Computed values

r2SCAN predicts that N trapped at a vacancy of Al in Ni2Al3 (P-3m1) (the lowest of the inequivalent Al sites, N next to 4 Al, one Ni atom moved from its own site to a site of Al) has a shortest N-Al distance of 1.81 Å and a distance of N from the nearest ideal Ni site (a vacated one) of 0.96 Å.